crystal	space group	theory	remark	top optical phonon [cm⁻¹]
Ag2Co3Cu2	I4mm	GGA-PBEsol	without LO-TO splitting	278
CuTaZn2	P4mm	GGA-PBEsol	without LO-TO splitting	218
Sc4ZrN4	I4/m	PET-MAD-S 1.6 (machine-learned potential)	without LO-TO splitting	571
PdNi4	I4/mmm	r²SCAN	without LO-TO splitting	281
MgSe3TeZn3	R3m	GGA-PBEsol	without LO-TO splitting	287
HfRh3Zr2	Immm	PET-OMAD-S (machine-learned potential)	without LO-TO splitting	183
PPdTi	Pnma	GGA-PBEsol	without LO-TO splitting	392
BaCaSb	P4/nmm	MACE-MPA-0 (machine-learned potential)	without LO-TO splitting	167
Ag6Al	C2/m	EAM (force field)	without LO-TO splitting	228
Mg3AuZn2	P4/mmm	PET-OMat-S (machine-learned potential)	without LO-TO splitting	254
IrRhTi4	P4/mmm	PET-OMAD-S (machine-learned potential)	without LO-TO splitting	335
HgKS	C2/m	GGA-PBEsol	without LO-TO splitting	218